r2SCAN meta-GGA predicts that CaNi5Al7 (#5) has a lattice parameter a of 9.924 Å, a lattice parameter b of 8.431 Å and a c-axis length of 4.963 Å.
DFT (PBEsol) predicts that a neutral Al-site vacancy in In2GaAlSb4 (#115) (supercell of 32 atoms) has a calculated energy gap between occupied and unoccupied states of 0.000 eV.
MEAM (force field) predicts that PtCu6 (#139) (remark: doubtful: it relaxed to a cell whose proportions differ from the given one's by over 8%) has a bulk elastic modulus of 155 GPa.
DFT (PBEsol) predicts that MgY2CoO6 (11-20) (#148) (10.8 Å thick film) has a γ_surf of 1.28 J/m2.
optB86b-vdW gives CaFeC (1 0 1) (#129) (12.6 Å thick film) (remark: doubtful: it includes the strain energy of another functional's geometry) a γ_surf of 1.54 J/m2.
r2SCAN+D3(BJ) gives a sheet of TiS2 (C2/m) (4 layers) an E_vac − E_VBM of 6.04 eV.
HSE06 hybrid DFT gives substitutional Au on the Ag site in Sc2AgAl2 (#127) (on 1 of 6 sublattice sites) an electronic DOS in a window of about ±0.4 eV centered on the Fermi energy of 0.503 states/eV per atom.
r2SCAN+rVV10 predicts that Ti2RuNiSb2 (1 1 0) (#122) (8.5 Å thick film) has an E_vac − E_VBM of 4.36 eV.
HSE06 hybrid DFT predicts that Sr2MnBiO6 (#12) has a calculated VBM–CBM gap of 0.00 eV.
rev-vdW-DF2 gives a neutral Ir-site vacancy (site 2 of 3) in Sr2Ir4ZnSn3 (#115) (30-site supercell, all Δμ = 0 relative to the elemental phases) (remark: doubtful: it includes the strain energy of another functional's geometry) a formation energy E_f of -0.06 eV.
MS1 gives NbWIr2 (#47) an electronic DOS in a window of about ±0.4 eV centered on the Fermi energy of 0.687 states/eV per atom.
r2SCAN meta-GGA predicts that cubic La2O3 (Ia-3) has a lattice parameter a of 11.38 Å. In the lab, it shows a = 11.4 Å (Mn2O3 type, low-temperature form).
EAM (force field) gives Au2Ag3 (1 0 0) (#43) (9.7 Å thick film) (remark: doubtful: the cells may differ in a second way, such as a distortion that only some of them made, so their differences needn't come from the stated change) a γ_surf of 0.81 J/m2.
HSE06 hybrid DFT gives Fr2NaTlCl6 (#225) (remark: doubtful) a calculated largest energy gap near the Fermi level of 3.109 eV.
mBEEF predicts that IrIn2BiO8 (Cmmm) (remark: not the ground state) has an electronic DOS in a window of about ±0.4 eV centered on the Fermi energy of 0.141 states/eV per atom, a spin polarization P close to the Fermi level of 35.85 % and a largest single-site spin moment (m_max) of 1.091 μ_B.
DFT (PBEsol) gives the (110) surface of SrAg2Al2 (P4/nmm) (4.4 Å film) (remark: doubtful) an electronic DOS in a window of about ±0.2 eV centered on the Fermi energy of 0.512 states/eV per atom.
r2SCAN meta-GGA predicts that a neutral Kr interstitial defect in UV2O6 (#162) (27-site supercell, all Δμ = 0 relative to the elemental phases) (remark: doubtful: it includes the strain energy of another functional's geometry) has a formation energy E_f of 6.26 eV.
HSE06 hybrid DFT gives substitutional Bi on the S site (3-fold site) in a sheet of discandium trisulfide (on 1 of 21 sublattice sites) (remark: doubtful) an electron affinity of 5.12 eV.
HSE06 hybrid DFT gives EuPt4In (#216) an electronic DOS in a window of about ±0.4 eV centered on the Fermi energy of 0.401 states/eV per atom, a spin polarization P close to the Fermi level of 25.82 % and a largest single-site spin moment (m_max) of 6.888 μ_B.
r2SCAN meta-GGA gives Y2BiTe (#166) an electronic DOS in a window of about ±0.2 eV centered on the Fermi energy of 0.414 states/eV per atom and a mean magnitude of the group velocity on the Fermi surface of 6.528 10⁵ m/s.
r2SCAN+SOC gives substitutional Au on the Cu site (site 4 of 5) in Pt3AgCu8 (#47) (on 1 of 32 sublattice sites) an electronic DOS in a window of about ±0.4 eV centered on the Fermi energy of 0.437 states/eV per atom.
r2SCAN meta-GGA predicts that substitutional Sn on the Sb site in Sr2PtNSb (#123) (on 1 of 6 sublattice sites) has a ΔE_sub of 1.13 eV.
r2SCAN meta-GGA predicts that a neutral Co antisite on the Mo site in MoIr2Co (#139) (supercell of 32 atoms) has an average outward displacement of the defect's nearest neighbors of -0.009 Å and a max. displacement of host atoms of 0.020 Å.
vdW-DF2 predicts that lutetium disilicate (0 1 0) (#14) (10.6 Å thick film) has an E_vac − E_VBM of 7.08 eV.